DFT results

tetragonal SnAlZn4La6 in I4/mmm, no. 139 by SevenNet-l3i5 (machine-learned potential) -> bulk modulus 46 GPa
zinc-blende cadmium(II) selenide in F-43m, no. 216 by AFQMC -> bulk modulus 58 GPa [expt.: CdSe (P63mc): bulk modulus 53.2 GPa (ultrasonics)]
tetragonal ZnAu4Li3 in P4/mmm, no. 123 by PBEsol -> bulk modulus 86 GPa
orthorhombic ZnY2Si2 in Immm, no. 71 by PBEsol -> bulk modulus 90 GPa
orthorhombic AlGaAu2O4 in Pmma, no. 51 by PET-OMAD-S (machine-learned potential) -> bulk modulus 175 GPa
orthorhombic ZnLi2Br2Cl2 in Cmm2, no. 35 by PET-OMAD-S+D3(BJ) (machine-learned potential) -> bulk modulus 20 GPa
tetragonal Mg2SiGeSb4 in I-4, no. 82 by LDA -> bulk modulus 48 GPa
tetragonal PtWTa6 in I4/mmm, no. 139 by PBEsol -> bulk modulus 238 GPa
monoclinic Pd10TaHf in C2/m, no. 12 by PET-MAD-S 1.6 (machine-learned potential) -> bulk modulus 161 GPa
SrAlPd2Ga in I-4m2 by PET-OMAD-S (machine-learned potential) -> bulk modulus 78 GPa
hexagonal Al6Zn2Rh in P-62m, no. 189 by HSE06 -> bulk modulus 90 GPa
trigonal In2Pd4Mg3 in P-3m1, no. 164 by PET-MAD-S 1.6 (machine-learned potential) -> bulk modulus 94 GPa
monoclinic PdRb2F2IBr in Pm, no. 6 by PBEsol -> bulk modulus 13 GPa
trigonal AlSiO3 in P-31m, no. 162 by SevenNet-0 (machine-learned potential) -> bulk modulus 139 GPa
monoclinic CoK2F2Br2 in C2/m, no. 12 by PBEsol -> bulk modulus 25 GPa
monoclinic TiLi2Na2O4 in C2/m, no. 12 by MACE-MPA-0 (machine-learned potential) -> bulk modulus 70 GPa
tetragonal InSrBa2N in P4/mmm, no. 123 by PBEsol -> bulk modulus 34 GPa
tetragonal CuAu2SiTe4 in I-4, no. 82 by PET-OMat-S (machine-learned potential) -> bulk modulus 54 GPa
ZrNbC in P-62m by PET-OMat-S (machine-learned potential) -> bulk modulus 194 GPa
trigonal Al3In3P2Sb4 in P3m1, no. 156 by MACE-MPA-0 (machine-learned potential) -> bulk modulus 53 GPa
tetragonal Si2GeSn in P-4m2, no. 115 by PBEsol -> bulk modulus 69 GPa
tetragonal Zn2Ru2Nb3Hf in I4mm, no. 107 by PET-OMAD-S (machine-learned potential) -> bulk modulus 159 GPa
tetragonal CuNi3Fe2 in P4/mmm, no. 123 by EAM (force field) -> bulk modulus 139 GPa
ZnCd3Sb8 in P1 by PET-OMat-S (machine-learned potential) -> bulk modulus 32 GPa